The reaction O-H* + Co(acac)2 → O-Co(acac)* + Hacac (first ligand exchange) on α-cristobalite SiO2(101) with 4.9 single silanols per nm² (1.63 nm² cell) was studied in ωB97M-V//r2SCAN+rVV10 (remark: r2SCAN+rVV10 missed its lab check on barriers), where its forward reaction barrier from the adsorbed state equals 0.48 eV, its reverse reaction barrier relative to the adsorbed product state equals 0.01 eV and its Ea,overall incl. desorption (largest energy increase from any state to a later one) equals 1.64 eV.